intermetallic Ti3Ru2Ir (space group P4/mmm, tetragonal) was studied in r2SCAN, where its Ti–Ru nearest-neighbor distance equals 2.64 Å and its Ti–Ir nearest-neighbor distance equals 2.69 Å.
intermetallic Pd12PtCu6 (space group R-3, rhombohedral) was studied in r2SCAN, where its d_NN(Pd–Pd) equals 2.64 Å, its Pd–Cu nearest-neighbor distance equals 2.65 Å and its Pd–Pt nearest-neighbor distance equals 2.74 Å.
SrCaAuN (space group Cmcm) was studied in r2SCAN, where its Ca–N nearest-neighbor distance equals 2.43 Å, its Sr–N nearest-neighbor distance equals 2.56 Å and its d_NN(Au–Au) equals 2.93 Å.
FrBrCl3 (space group P1, triclinic) was studied in r2SCAN+rVV10, where its d_NN(Cl–Cl) equals 2.08 Å, its Br–Cl nearest-neighbor distance equals 2.36 Å and its Fr–Cl nearest-neighbor distance equals 3.50 Å.
Within r2SCAN, BaSm2Sc2O7 (space group P42/mnm) is found to have a Sc–O nearest-neighbor distance of 2.06 Å, a Sm–O nearest-neighbor distance of 2.24 Å and a Ba–O nearest-neighbor distance of 2.73 Å.
TlAl(CO3)2 (space group R-3, rhombohedral) was studied in r2SCAN, where its C–O nearest-neighbor distance equals 1.28 Å, its Al–O nearest-neighbor distance equals 1.90 Å and its Tl–O nearest-neighbor distance equals 2.85 Å.
Within r2SCAN, orthorhombic iron disilicide is found to have a Fe–Si nearest-neighbor distance of 2.31 Å.
the barium zinc silicide Ba3Zn4Si2 (space group C2/m, monoclinic) was studied in r2SCAN, where its Zn–Si nearest-neighbor distance equals 2.48 Å, its Ba–Si nearest-neighbor distance equals 3.48 Å and its Ba–Zn nearest-neighbor distance equals 3.49 Å.